Computed values

rev-vdW-DF2 gives the orthorhombic Rh2Si (111) surface (space group Pnma) (outer planes as cut: Si/Rh/Rh/Si at depths of 0.0/0.1/0.3/0.4 Å, axes: 5.5 × 3.9 × 7.4 Å) (remark: not checked against measurements) a surface energy (at mid-range chemical potentials) of 2.49 J/m2, a surface energy (Si-poor limit) of 2.56 J/m2 and a surface energy (Si-rich limit) of 2.42 J/m2. transition-state theory on HSE06-D3(BJ)//r²SCAN+rVV10 gives the reaction O-H* + Hf(NMe2)4 → O-Hf(NMe2)3* + HNMe2 (Hf(NMe2)4 = tetrakis(dimethylamido)hafnium) at a full inhibitor layer of pyridine (bound by pyridine + H* → C5H6N*; 1.4 per nm²) on a-TiO2 with a surface OH coverage of 4.1 per nm² (1.46 nm² cell, gas at 10 Pa) (remark: not checked against measurements; from a constrained structure, not a true saddle; includes a rearrangement of the surface; one patch of a glass that a learned potential made; the reference layer relaxed to a lower form; with estimated vibrations) a log10 of the net rate per site in s⁻¹, ignoring competing reactions (150 °C) of 4.1, a log10 of the net rate per site in s⁻¹, ignoring competing reactions (250 °C) of 4.1 and a log10 of the net rate per site in s⁻¹, ignoring competing reactions (350 °C) of 3.7. r²SCAN+rVV10 gives W(CO)6 adsorbate on the (101) surface of α-cristobalite SiO2 with a single silanol coverage of 4.9 per nm² (coverage 0.61 per nm², intact) a net Bader charge on the adsorbate of -0.01 e and a vacuum level shift on adsorption of 0.02 eV. DFT-HSE06 predicts that Cl-for-Se substitution in a freestanding 1T-phase HfSe2 monolayer has a most stable charge with Fermi level in mid gap of 1 e, a highest stable charge of 1 e and a lowest stable charge of 0.00 e. DFT-r2SCAN gives a Ga atom (bonded to 5 O at 1.86 to 1.96 Å) in a-InGaZnO4 (defect-free, quenched sample 6) (remark: such values missed their lab check; a learned potential made the glass) a quadrupole coupling C_Q of ⁷¹Ga of 11.3 MHz and a field-gradient asymmetry η of 0.26. CCSD(T)//ωB97X-D3(BJ) predicts that the gas-phase ion-pair formation e⁻ + BH(OMe)2 → BH(OMe)⁺ + OCH3⁻ + e⁻ (remark: not checked against measurements) has a thermochemical threshold energy at 0 K of 10.64 eV. RPBE on r²SCAN+rVV10 geometries gives one rhenium atom on free-standing monolayer 1H-MoS2 with a vacancy of one molybdenum and all its six sulfur neighbours (remark: the same calculation in r2SCAN+rVV10 missed its lab check; includes a lasting relaxation of the sheet; the empty opening is metastable; a second code binds it more weakly) an energy relative to the free atom (at the transition state for passing through) of -6.90 eV. detailed balance with unit sticking on RPBE//rev-vdW-DF2 gives AlCpI2 adsorbed on Al-terminated Al3Ta(110) (remark: the same calculation in rev-vdW-DF2 missed its lab check on binding energies) a log10 of the desorption rate constant in s⁻¹ (200 °C) of 6.4, a log10 of the desorption rate constant in s⁻¹ (300 °C) of 8.4 and a log10 of the desorption rate constant in s⁻¹ (400 °C) of 9.7. DFT-HSE06 predicts that a vanadium dopant on an In site in c-indium sesquioxide (in its lowest form at each charge) (remark: the supercell may bias an open shell's anisotropy; not checked against measurements) has a slope of the formation energy with tensile biaxial strain in the (001) plane (charge +1, Fermi level at the valence band top, minimum over orientations) of 80 meV/%, a slope of the formation energy with tensile biaxial strain in the (001) plane (charge +1, Fermi level at the valence band top, maximum over orientations) of 106 meV/%, a slope of the formation energy with tensile strain under uniaxial stress along [110] (charge +1, Fermi level at the valence band top, minimum over orientations) of 15 meV/% and a slope of the formation energy with tensile strain under uniaxial stress along [110] (charge +1, Fermi level at the valence band top, maximum over orientations) of 39 meV/%. transition-state theory on r²SCAN+rVV10 predicts that the reaction Ta(NMe2)5 → C10H29N5Ta* + H* (by C-H scission; Ta(NMe2)5 = pentakis(dimethylamido)tantalum) at a full inhibitor layer of acetic acid (bound by AcOH → C2H3O2* + ½ H2; 7.6 per nm²), less one molecule per cell, on bare Ru(0001) (1.57 nm² cell, gas at 10 Pa) (remark: not checked against measurements; a product has no bond to the surface, and might desorb; with estimated vibrations) has a log10 of the reverse rate constant in s⁻¹ (250 °C) of 3.1. ωB97M-V/C-PCM//B3LYP-D4 predicts that the aqueous Si(OSiH3)2(OH)-OSiH3 + HF2⁻ reaction (Si–O cleavage, SiO2 cluster model) (3 further explicit waters, etchant at 1 mol/L, associative path) (remark: this method missed its lab check) has a Gibbs energy of the product complex relative to the separated reactants (25 °C) of 26.3 kJ/mol. ωB97M-V//ωB97X-D3(BJ) predicts that the fragmentation of OH into oxygen and hydrogen atoms in the vapor phase (remark: not checked against measurements) has a bond dissociation energy at 0 K of 4.39 eV. DFT-HSE06 predicts that As at an interstitial site (As_{i}) in magnesium aluminum oxide spinel (with the pure elements as reservoirs) (remark: a lower state may be missing; not checked against measurements) has a formation energy with Fermi level at valence band top (charge -1) of 14.31 eV. harmonic transition-state theory on RPBE//rev-vdW-DF2 predicts that the surface reaction Hf(NH2)Cl4* + H* ⟶ Hf(NH2)Cl3* + HCl* on the Hf/N-terminated HfN(100) slab (remark: the program warned about an electronic state; close to its periodic image, so may depend on the cell's size; freeing the products takes more than this barrier; only an estimate, as no saddle converged; a reactant or product has no intact minimum) has a log10 of the forward rate constant in s⁻¹ (200 °C, per site at unit coverages) of -13.0, a log10 of the forward rate constant in s⁻¹ (300 °C, per site at unit coverages) of -8.5 and a log10 of the forward rate constant in s⁻¹ (400 °C, per site at unit coverages) of -5.3. B2GP-PLYP-D3(BJ)//ωB97X-D3(BJ) gives the gas-phase ion-pair formation e⁻ + InMeF(dmp) → InMeF⁻ + dmp⁺ (rearranged) + e⁻ (dmp: 3-dimethylaminopropyl) (remark: not checked against measurements) a thermochemical threshold energy at 0 K of 6.38 eV. r²SCAN+rVV10 predicts that one Ne atom in a-SiBCN containing 8 at.% H (Si28B24N54C8H10 cell) (at one cell's lowest site, centred 3 Å from the nearest atom of the undisturbed glass, closest contact Ne to H 3.00 Å, at rest) (remark: the glass is a bond-switching model) has a harmonic wavenumber of the guest with the glass held still (highest mode) of 70 cm-1 and a harmonic wavenumber of the guest with the glass held still (2nd highest mode) of 30 cm-1.